Computed values

- Mo (bcc) sigma-5 (210)[001] symmetric tilt boundary containing S, most favorable interstitial site, 1 solute per 0.89 nm² of boundary: r²SCAN (remark: this method missed its lab check) segregation energy relative to a substitutional site in bulk Mo (negative = favorable segregation) -2.02 eV